DFT results

Formula, Space group, Case, Theory, Remark, Result
4H-SiC, P63mc, "Ti on Si's site next to interstitial C, 4H polytype, charge -2, Cs symmetry, local vibrational mode: the highest of 2, mainly a stretch of C-C", HSE06 at r²SCAN's lattice, -, harmonic wavenumber ν̃ 1365 cm^-1
(0001) surface of β-Si3N4 bearing 6.0 NH2 and 6.0 NH per square nanometer, -, "band of the bend of NH bonded to two Si (the higher in wavenumber of 2 such; one mode per cell) at the reacting site before the step N-H* + SiMe2(NMe2)2 → N-SiMe(NMe2)2* + CH4, 1.5 nm² cell", PBEsol, such values missed their lab check in r2SCAN+rVV10, band position (harmonic approximation) 1186 cm^-1
amorphous SiO2 surface with 4.1 OH groups per nm², -, "band of the antisymmetric Si-O stretch of O bonded to two Si (the lower in wavenumber of 2 such; one mode per cell) at the reacting site after the step O-H* + O-SiH3* → (O)2SiH2* + H2 (earlier: SiH3(NiPr2) binds at O-H and loses NiPr2 as HNiPr2), 1.5 nm² cell", PBEsol, "such values missed their lab check in r2SCAN+rVV10; one small patch, and a learned potential made the glass; the product may have lower forms", band position (harmonic approximation) 1001 cm^-1
cubic yttrium(III) oxide, -, "pair made of Si replacing Y and Al replacing Y, charge -1, C1 symmetry, local vibrational mode: the 2nd highest of 5 found about its light atoms", RPBE at r²SCAN's lattice, "its lab check passed, but had no case like this; the structure may be metastable in r2SCAN", harmonic wavenumber ν̃ 658 cm^-1
gaseous GaHF⁻, -, "singlet, anion of: fluorohydridogallium", ωB97X-D3(BJ), -, harmonic wave number ν̃ of vibration 1 of 3 in order of increasing energy 475 cm^-1; harmonic wave number ν̃ of vibration 2 of 3 in order of increasing energy 621 cm^-1; harmonic wave number ν̃ of vibration 3 of 3 in order of increasing energy 1307 cm^-1
"AlN(10-10), with one NH2 on each top Al and one H on each top N", -, "band of the scissor of NH2 bonded to Al (4 modes per cell) at the reacting site after the step N-H* + HfCl4 → N-HfCl3* + HCl, 0.9 nm² cell", rev-vdW-DF2, the product may have lower forms, harmonic vibrational frequency (intensity-weighted average) 1541 cm^-1
diamond cubic Si, Fd-3m, "Bi on Si's site next to interstitial N, charge +2, Cs symmetry, local vibrational mode: the 2nd highest of 3", HSE06 at r²SCAN's lattice, -, harmonic frequency calculated in the 64-atom host supercell with one k-point 876 cm^-1
hydroxylated α-Al2O3(0001) surface with 15.3 bridging OH groups per nm², -, "band of the bend of OH bonded to two Al (the highest in wavenumber of 3 such; one mode per cell) at the reacting site after the step O-H* + SiMe3Cl → O-SiMe3* + HCl, 1.4 nm² cell", r²SCAN+rVV10, such values missed their lab check in r2SCAN+rVV10; the product may have lower forms, band position (harmonic approximation) 1039 cm^-1; ν̃_harm with H replaced by ²H 774 cm^-1
HZO, "Pc, #7", "pair made of interstitial H and Sr replacing Hf, polar orthorhombic phase, Hf and Zr in alternate (001) planes, charge -1, C1 symmetry, local vibrational mode: the highest of 2, mainly a stretch of O-H", RPBE at r²SCAN's lattice, -, harmonic wavenumber ν̃ 3526 cm^-1
wurtzite GaN, P63mc, "N on Ga's site, charge 0, C3v symmetry, local vibrational mode: the 3rd highest of 4 found about its light atoms, 2-fold degenerate, in a phonon gap", RPBE at r²SCAN's lattice, "its lab check passed, but had no case like this; the structure may be metastable in r2SCAN; further local modes may be missing; may depend on the cell's size and k-points", harmonic wavenumber ν̃ 469 cm^-1
clean Si0.75Ge0.25(001)-2×1, -, "band of the Si-Si stretch of SiH2 bonded to Si (one mode per cell) at the reacting site after the step Si2H6(g) → Si2H5* + H* (at the two atoms of one dimer (bare Si and bare Si)), 2.4 nm² cell", r²SCAN+rVV10, the product may have lower forms, band position (harmonic approximation) 406 cm^-1
bixbyite In2O3, Ia-3, "N on O's site, charge +2, C1 symmetry, local vibrational mode: the only one, mainly a stretch of O-N", RPBE at r²SCAN's lattice, "its lab check passed, but had no case like this", harmonic wavenumber ν̃ 933 cm^-1
gaseous RuH2, -, name: ruthenium dihydride, ωB97X-D3(BJ), -, harmonic wave number ν̃ of vibration 1 of 3 in order of increasing energy 676 cm^-1; harmonic wave number ν̃ of vibration 2 of 3 in order of increasing energy 2060 cm^-1; harmonic wave number ν̃ of vibration 3 of 3 in order of increasing energy 2150 cm^-1
amorphous HfO2 with 6.7 F atoms/nm², -, "band of the Hf-F stretch of F bonded to Hf (mixed with the antisymmetric Hf-O stretch of O bonded to three Hf; one mode per cell), 1.2 nm² cell", r²SCAN+rVV10, "such values missed their lab check in r2SCAN+rVV10; one small patch, and a learned potential made the glass", band position (harmonic approximation) 650 cm^-1
gaseous Lu(OH), -, name: hydroxolutetium, ωB97X-D3(BJ), -, harmonic wave number ν̃ of vibration 1 of 4 in order of increasing energy 303 cm^-1; harmonic wave number ν̃ of vibration 2 of 4 in order of increasing energy 318 cm^-1; harmonic wave number ν̃ of vibration 3 of 4 in order of increasing energy 654 cm^-1; harmonic wave number ν̃ of vibration 4 of 4 in order of increasing energy 4005 cm^-1
baddeleyite (zirconium oxide), -, "pair made of interstitial H and Cl replacing O, charge +2, at a 3-fold site of O, C1 symmetry, local vibrational mode: the 2nd highest of 2, a bend or wag of H across its bond to O", PBEsol at r²SCAN's lattice, -, harmonic wavenumber ν̃ 869 cm^-1